Calculated properties

HSE06 gives trigonal SrScPt$_{2}$Ga$_{2}$ (P$\bar{3}$m1) a theoretical band gap E$_{g}$ of 0.00 eV.
r²SCAN predicts that a neutral phosphorus vacancy (VP) in hexagonal YCuP (P6$_{3}$/mmc) (24-atom cell, from the pure elements) has a defect formation enthalpy ΔH$_{f}$ of 4.38 eV.